Calculated properties

Compound  Space group  System  Theory  Result  experimental value
CuGaS2  Pmn21  -  PBEsol  density 5.256 g/cm³; mean distance to the nearest neighbour 2.376 Å; lattice constant a 3.457 Å; lattice constant b 3.456 Å; lattice constant c 10.44 Å; mean distance from the Cu site to its 4 nearest neighbours 2.409 Å  CuGaS2 (gallite, I-42d): density = 4.35 g/cm³ (calculated from X-ray cell)
MnFeCoNi₅ intermetallic  Pmm2, #25  (001) in-plane biaxial strain of +1%  MACE-MPA-0 (machine-learned potential)  volume 11.4 Å³ per atom  -
fluorite-type PtGa₂  -  +1.6% biaxial strain in (001), no Poisson relaxation  vdW-DF-cx  lowest optical phonon at the zone centre (negative if imaginary) 156.6 cm⁻¹  -
magnesium zinc selenide (Mg₅ZnSe₆)  R3, #146  -  PBE  elastic constant C13 31.80 GPa; elastic constant C33 73.78 GPa; elastic constant C44 15.40 GPa  -
HfZr₃CN₃  Amm2, #38  -  PBE  density of states within about 0.2 eV of the Fermi level 0.260 states/eV per atom  -
LiCaSn₂ intermetallic  F4̄3m, #216  -  PW91  density of states within about 0.2 eV of the Fermi level 0.472 states/eV per atom; mean Fermi velocity 5.598 10⁵ m/s  -
Na₄SnO₄ (sodium orthostannate)  P1̄, #2  -2% uniaxial deformation along [001]  PBE  lattice constant a 5.981 Å; lattice constant b 5.993 Å; lattice constant c 8.791 Å; density 3.280 g/cm³; mean distance to the nearest neighbour 2.150 Å; shortest distance from O to its first shell of neighbours 1.968 Å  -
Cs₂SnI₆ (cesium tin(IV) iodide)  Fm3̄m, #225  -3% biaxial strain in (001), no Poisson relaxation  PBEsol  mean distance to the nearest neighbour 3.103 Å; shortest distance from Cs to its first shell of neighbours 3.963 Å; longest distance from Cs to its first shell of neighbours 4.025 Å  -